harmonic transition-state theory on r²SCAN+rVV10//rev-vdW-DF2 run on reaction Hf(HBr)N* → HfN* + HBr* on Hf/N-terminated HfN(100) (remark: the same calculation in rev-vdW-DF2 missed its lab check on barriers; freeing the products takes more than this barrier; a reactant or product has no intact minimum; further bonds break past the saddle) finished: log10 of the forward rate constant in s⁻¹ (200 °C) = 9.4, log10 of the forward rate constant in s⁻¹ (300 °C) = 10.0, log10 of the forward rate constant in s⁻¹ (400 °C) = 10.4
harmonic transition-state theory on r²SCAN+rVV10//rev-vdW-DF2 run on reaction Ir(EtCp)(cod)* → Ir(cod)* + (EtCp)* on Ir(211) precovered with 1.1 (EtCp) per nm², 1.82 nm² cell, cod: 1,5-cyclooctadiene (remark: the same calculation in rev-vdW-DF2 missed its lab check on clean surfaces' barriers; the layer rearranges into a higher form than its reference, and a lower one may exist; an adsorbate's ring lies on the surface, and has nearly left its metal; the barrier may be far too high, as the path may not begin at the reactant's lowest pose; the search may have missed a lower arrangement of the layer; the path may rise further; only an estimate, as no saddle converged; may be too fast, as any rise to the separated fragments isn't counted) finished: log10 of the forward rate constant in s⁻¹ (200 °C) = -23.1, log10 of the forward rate constant in s⁻¹ (300 °C) = -16.3, log10 of the forward rate constant in s⁻¹ (400 °C) = -11.6
harmonic transition-state theory on RPBE//rev-vdW-DF2 run on the reaction AlH* → Al* + H* on Al-terminated D023-ZrAl3(110) finished: log10 of the forward rate constant in s⁻¹ (200 °C) = 9.0, log10 of the forward rate constant in s⁻¹ (300 °C) = 9.7, log10 of the forward rate constant in s⁻¹ (400 °C) = 10.2, log10 of the backward rate constant in s⁻¹ (300 °C, per site at unit coverages) = 8.1
harmonic transition-state theory on r²SCAN+rVV10//rev-vdW-DF2 run on SiH₃CH₃* → SiH₂CH₃* + H* on F-precovered, Si-terminated NbSi₂(101̄2) (16.3 F/nm²), 1.53 nm² cell (remark: the same calculation in rev-vdW-DF2 missed its lab check on clean surfaces' barriers; the surface itself rearranges; it may split as it lands; the layer has a lower arrangement that the search missed; the layer rearranges into a higher form than its reference, and a lower one may exist; may include a further rebuilding of the surface) finished: log10 of the forward rate constant in s⁻¹ (200 °C) = -5.1, log10 of the forward rate constant in s⁻¹ (300 °C) = -2.2, log10 of the forward rate constant in s⁻¹ (400 °C) = -0.2
harmonic transition-state theory on optB88-vdW//rev-vdW-DF2 run on the reaction CH3CH2CH2CH2* → CH3CH2CH2CH* + H* on Sc/Si-terminated ScSi(010) (axes c < a < b) (remark: the same calculation in rev-vdW-DF2 missed its lab check on barriers) finished: log10 of the forward rate constant in s⁻¹ (200 °C) = -3.1, log10 of the forward rate constant in s⁻¹ (300 °C) = -0.3, log10 of the forward rate constant in s⁻¹ (400 °C) = 1.7, log10 of the backward rate constant in s⁻¹ (300 °C, per site at unit coverages) = 4.8
harmonic transition-state theory on r²SCAN+rVV10//rev-vdW-DF2 run on CF₃CO* → CCF₃* + O* on Rh(100) (remark: the same calculation in rev-vdW-DF2 missed its lab check on barriers) finished: log10 of the forward rate constant in s⁻¹ (200 °C) = 1.6, log10 of the forward rate constant in s⁻¹ (300 °C) = 3.6, log10 of the forward rate constant in s⁻¹ (400 °C) = 5.0, log10 of the backward rate constant in s⁻¹ (300 °C, per site at unit coverages) = -0.3
harmonic transition-state theory on optB88-vdW//rev-vdW-DF2 run on elementary step CO* → C* + O* on a NiSi₂(111) slab with Si termination and 15.6 Si/nm² precoverage, 1.15 nm² cell (remark: the same calculation in rev-vdW-DF2 missed its lab check on clean surfaces' barriers; the barrier may be too high, as the path starts above the reactants' lowest state; the surface itself rearranges) finished: log10 of the forward rate constant in s⁻¹ (200 °C) = 1.3, log10 of the forward rate constant in s⁻¹ (300 °C) = 2.7, log10 of the forward rate constant in s⁻¹ (400 °C) = 3.7, log10 of the reaction probability per collision from the gas (300 °C) = -10.1
harmonic transition-state theory on RPBE//rev-vdW-DF2 run on SiH₃N(CH₃)₂* → SiH₂N(CH₃)₂* + H* on Ta-precovered, Si-terminated TaSi₂(101̄2) (17.7 Ta/nm²), 1.53 nm² cell (remark: an adsorbed state may be short-lived; it may split as it lands; the layer has a lower arrangement that the search missed; may be too fast, as any rise to the separated fragments isn't counted) finished: log10 of the forward rate constant in s⁻¹ (200 °C) = 10.5, log10 of the forward rate constant in s⁻¹ (300 °C) = 11.0, log10 of the forward rate constant in s⁻¹ (400 °C) = 11.3
harmonic transition-state theory on rev-vdW-DF2 run on Si₂Cl₆* → SiCl₂SiCl₃* + Cl* on F-precovered, Si-terminated tetragonal MoSi₂(112) (12.1 F/nm²), 1.24 nm² cell (remark: this method missed its lab check on clean surfaces' barriers; the surface itself rearranges; the layer rearranges into a higher form than its reference, and a lower one may exist; may include a further rebuilding of the surface; may be too fast, as any rise to the separated fragments isn't counted) finished: log10 of the forward rate constant in s⁻¹ (200 °C) = -38.1, log10 of the forward rate constant in s⁻¹ (300 °C) = -29.4, log10 of the forward rate constant in s⁻¹ (400 °C) = -23.4, log10 of the reaction probability per collision from the gas (300 °C, if the layer doesn't block it) = -42.0
harmonic transition-state theory on optB88-vdW//rev-vdW-DF2 run on SiI₂CH₂CHCH₂_ad → CH₂CHCH₂_ad + SiI₂_ad on NiSi(010) (Ni/Si-term., b < a < c) (remark: the same calculation in rev-vdW-DF2 missed its lab check on barriers; further bonds break past the saddle) finished: log10 of the forward rate constant in s⁻¹ (200 °C) = -1.6, log10 of the forward rate constant in s⁻¹ (300 °C) = 1.2, log10 of the forward rate constant in s⁻¹ (400 °C) = 3.1, log10 of the backward rate constant in s⁻¹ (300 °C, per site at unit coverages) = 1.3
harmonic transition-state theory on r²SCAN+rVV10//rev-vdW-DF2 run on the reaction SiBr2N(CH3)2* → SiBrN(CH3)2* + Br* on Si-terminated C49-TiSi2(021) (axes a < c < b) (remark: the same calculation in rev-vdW-DF2 missed its lab check on barriers) finished: log10 of the forward rate constant in s⁻¹ (200 °C) = 11.8, log10 of the forward rate constant in s⁻¹ (300 °C) = 11.9, log10 of the forward rate constant in s⁻¹ (400 °C) = 11.9, log10 of the backward rate constant in s⁻¹ (300 °C, per site at unit coverages) = 4.0
harmonic transition-state theory on rev-vdW-DF2 run on CH₃C(O)CHC(CH₂)O* dissociating to CH₃CCHC(CH₂)O* + O* on Al/Cu-terminated θ-CuAl₂(101) (remark: this method missed its lab check on barriers) finished: log10 of the forward rate constant in s⁻¹ (200 °C) = 6.8, log10 of the forward rate constant in s⁻¹ (300 °C) = 7.8, log10 of the forward rate constant in s⁻¹ (400 °C) = 8.5, log10 of the backward rate constant in s⁻¹ (300 °C, per site at unit coverages) = -0.3